Computed values

HSEsol gives a neutral missing Zn atom in La2Pd5Zn2 (No. 123) (supercell of 36 atoms) a density of states within about 0.4 eV of the Fermi energy of 0.365 states/eV per atom.